Computed values

Na3InSb2 (P21/c), Ge dopant on a Sb site (site 3 of 4), on 1 of 16 sublattice sites
functional: SevenNet-l3i5 (machine-learned potential)
substitution energy: 0.80 eV